Simulation summary

PBEsol gives a neutral vacancy on the germanium sublattice in ordered Mg2Si0.5Ge0.5 (space group P4/mmm) (24-atom host supercell) (remark: doubtful: a missing or small moment may come from starting with too little spin, or none) a total magnetization of the cell of 0.000 Bohr magnetons and a largest local spin magnetic moment μ_spin of 0.000 Bohr magnetons.
LDA predicts that an antimony-for-silicon substitution in TiSi2O6 (space group C222) (doped with 25% antimony) (remark: doubtful) has a total magnetization of the cell of 0.920 Bohr magnetons.
PW91 gives a manganese-for-cadmium substitution in NaCdO2 (space group R-3m) (doped with 25% manganese) a total magnetization of the cell of 1.156 Bohr magnetons and a largest local spin magnetic moment μ_spin of 2.208 Bohr magnetons.
r2SCAN predicts that a neutral vacancy on the aluminum sublattice in wurtzite AlP (space group P6_3mc) (36-atom host supercell) (remark: doubtful: the moment doesn't fit the electron count, so bands are partly filled on this k-mesh) has a total magnetization of the cell of 1.5 Bohr magnetons and a largest local spin magnetic moment μ_spin of 0.300 Bohr magnetons.
PBEsol predicts that a gold-for-zinc substitution in ZnN2O6 (space group Pa-3) (1 of 4 replaced) has a total magnetization of the cell of 1 Bohr magnetons and a largest local spin magnetic moment μ_spin of 0.511 Bohr magnetons.
r2SCAN gives a lead-for-scandium substitution (site 2 of 2) in CdSc2S4 (space group I-4) (1 of 10 replaced) a total magnetization of the cell of 1 Bohr magnetons and a largest local spin magnetic moment μ_spin of 0.126 Bohr magnetons.
PBEsol gives a sulfur-for-iodine substitution in K3ClI2 (space group P-3m1) (1 of 8 replaced) a total magnetization of the cell of 1 Bohr magnetons and a largest local spin magnetic moment μ_spin of 0.743 Bohr magnetons.
PBE gives a neutral vacancy on the oxygen sublattice (site 5 of 6) in K3TaNb2O9 (space group P4mm) (30-atom host supercell) (remark: doubtful: the moment doesn't fit the electron count, so bands are partly filled on this k-mesh) a total magnetization of the cell of 1.067 Bohr magnetons and a largest local spin magnetic moment μ_spin of 0.160 Bohr magnetons.